Computed values

Compound, Space group, Case, Method, Volume [Å³/atom]
NbMoRu2Co2, Cm, -1% biaxial strain in the (001) plane, r²SCAN, 13.2